1. Sr₄N₂HCl (R3̄m): DFT (PBEsol) shear modulus (Hill average) 31.65 GPa, Young's modulus (Hill average) 77.88 GPa, elastic constant C11 104.0 GPa, elastic constant C12 29.60 GPa, elastic constant C13 24.34 GPa